Q: What does DFT-LDA give for rhombohedral Al2GaYO6 (R32, #155) (remark: doubtful: it includes the strain energy of another functional's geometry)?
A: The YAlO3–GaAlO3 mixing energy (R-3c endmembers as reference) is 69.12 meV atom⁻¹.

Q: What does DFT (r2SCAN) give for a neutral Li interstitial in ScGa2N3 (P3m1) (48-atom cell, from the pure elements)?
A: The defect formation enthalpy ΔHf is 1.89 eV.

Task: estimate the DFT (r2SCAN) result for the (11-20) facet of rhombohedral ordered Ga0.4In0.6As (R3m, #160) (8.4 Å thick).
Answer: CBM depth below vacuum 3.87 eV

Task: estimate the DFT (PBEsol) result for cubic ordered LiBa0.5Ca0.5H3 (Fm-3m, #225).
Answer: ε∞ (isotropic average) 5.462, orientationally averaged refractive index in the long-wavelength limit 2.337 and refractive index difference ne − no 0.000

Task: estimate the MS2 result for a neutral Y-on-La antisite in LaY2ScO6 (R3) (40-atom cell, from the pure elements) (remark: doubtful: it includes the strain energy of another functional's geometry).
Answer: defect formation enthalpy ΔHf -0.14 eV

Task: estimate the MACE-MPA-0 (machine-learned potential) result for orthorhombic SnSi2CGe2 (Imm2, #44) (remark: doubtful: it relaxed to a cell whose proportions differ from the given one's by over 8%).
Answer: frequency of the lowest Γ-point optical mode (negative values denote imaginary frequencies) 64.68 cm⁻¹

Task: estimate the DFT (PBEsol) result for the (110) surface of Ti2PtAu (P4/mmm) (6.0 Å film).
Answer: DOS within ~0.2 eV of EF 1.023 states/eV per atom

Task: estimate the DFT (PBE) result for the (11-20) facet of rhombohedral Al4CuRu (R-3m, #166) (8.2 Å thick) (remark: doubtful: it includes the strain energy of another functional's geometry).
Answer: E_surf 1.34 J m-2

Q: What does DFT (PBEsol) give for the (11-20) surface of BaAlSiH (P3m1) (6.5 Å film)?
A: The separation of the film's two opposite outermost atomic planes is 6.627 Å and the closest atom–atom distance is 1.669 Å.

Task: estimate the HSE06@PBE result for the (010) facet of monoclinic ordered CsO3Br0.5Cl0.5 (Cm, #8) (6.4 Å thick).
Answer: ionisation energy 7.45 eV

Task: estimate the DFT (PBE) result for the Ag_Mn defect in L12 Pt3Mn (1/8 substitution).
Answer: energy of substitution 1.57 eV

Q: What does DFT (PBEsol) give for rhombohedral CuMn (R-3m, #166) (remark: not the ground state)?
A: The DOS within ~0.2 eV of EF is 1.064 states/eV per atom, the Fermi velocity averaged over the Fermi surface is 3.164 10⁵ m/s, the degree of spin polarisation around EF is -23.46 % and the maximum spin magnetic moment on a single atom is 2.539 Bohr magnetons.

Task: estimate the SCAN result for a 2D form of rhombohedral GeBiSbTe4 (R3m, #160) (1 ML) (remark: doubtful).
Answer: ionisation energy 4.77 eV

Task: estimate the DFT (PBEsol) result for rhombohedral ScNaSTe (R3m, #160).
Answer: ΘD (elastic) 307.7 K

Task: estimate the PET-OMat-S (machine-learned potential) result for the (100) facet of monoclinic Co5Ru (C2/m, #12) (12.2 Å thick).
Answer: E_surf 2.17 J m-2

Q: What does PET-OMAD-S (machine-learned potential) give for Ta3WO8 (C2/m)?
A: The bulk modulus K is 268 GPa.

Q: What does GFN1-xTB (tight binding) give for tetragonal ordered Al0.6Ga0.4P (I-4m2, #119)?
A: The maximum phonon frequency at Γ (simulation cell) is 415.8 cm⁻¹.

Task: estimate the DFT (PBE) result for Zr3HfCr2N6 (P-62m).
Answer: DOS within ~0.4 eV of EF 0.571 states/eV per atom, degree of spin polarisation around EF 27.17 % and maximum spin magnetic moment on a single atom 1.160 Bohr magnetons

Q: What does DFT (PBE) give for the (010) facet of monoclinic Ni2PdCo (C2/m, #12) (3.9 Å thick)?
A: The average nearest-neighbor distance is 2.398 Å, the separation of the film's two opposite outermost atomic planes is 2.724 Å and the closest atom–atom distance is 2.244 Å.

Q: What does DFT (r2SCAN) give for the (010) facet of monoclinic SnGeSb2Te5 (Cm, #8) (12.4 Å thick)?
A: The calculated VBM–CBM gap is 0.61 eV.

Task: estimate the DFT (PBE) result for trigonal lanthanum yttriate (LaYO3) (P3m1, #156).
Answer: formation energy per atom -3.47 eV/atom

Task: estimate the PET-OMat-S (machine-learned potential) result for the (11-20) facet of rhombohedral SmNaS2 (R-3m, #166) (4.0 Å thick).
Answer: E_surf 0.61 J m-2

Q: What does rev-vdW-DF2 give for a 2D form of 1T-chromium ditelluride (number of layers: 3)?
A: The DOS within ~0.2 eV of EF is 0.556 states/eV per atom, the degree of spin polarisation around EF is 55.09 % and the maximum spin magnetic moment on a single atom is 2.686 Bohr magnetons.

Q: What does HSE06@PBE give for the (11-20) surface of GeSnSSe (R3m) (6.0 Å film)?
A: The calculated VBM–CBM gap is 0.82 eV.

Task: estimate the DFT-LDA result for tetragonal NiCuBaAs2 (I-4m2, #119) (remark: doubtful: it includes the strain energy of another functional's geometry).
Answer: formation energy per atom -0.58 eV/atom

Task: estimate the DFT (PBE) result for the (010) surface of PdNiTe4 (C2/m) (4.0 Å film).
Answer: E_surf 0.39 J m-2

Task: estimate the DFT-LDA result for the (111) facet of bcc elemental iron (5.6 Å thick).
Answer: magnetic moment 2.19 μ_B/atom

Q: What does DFT (PBEsol) give for CsInSe3 (P21/c)?
A: The volume per atom is 34.6 Å³/atom.

Task: estimate the DFT (PBEsol) result for triclinic SiSSe (P1, #1).
Answer: unit-cell edge length a 5.912 Å, lattice parameter b 6.008 Å and lattice parameter c 8.009 Å

Task: estimate the DFT (r2SCAN) result for the Ga_In^0 defect (site 1 of 3) in trigonal GaIn7Al4N12 (P3m1, #156) (24-atom host supercell, chemical potentials taken from the elemental phases).
Answer: defect formation enthalpy ΔHf -1.08 eV

Task: estimate the TPSS result for triclinic ordered Hf0.75Zr0.25O2 (P1, #1) (remark: doubtful: it includes the strain energy of another functional's geometry).
Answer: formation energy per atom -3.60 eV/atom

Task: estimate the DFT (PBE) result for tetragonal Ga4Cu3Ba (P4/mmm, #123).
Answer: DOS within ~0.4 eV of EF 0.437 states/eV per atom